First-principles data

According to r2SCAN, Zr(Ga) in GaAs (q = +1) (remark: such values missed their lab check; one k-point can split like atoms by about 0.3 eV) has an initial-state As 3d binding-energy shift from the perfect crystal (mean over 4 atoms 2.6 Å from the defect's centre) of 0.06 eV and an initial-state As 3d binding-energy shift from the perfect crystal (one atom 4.7 Å from the defect's centre) of 0.22 eV.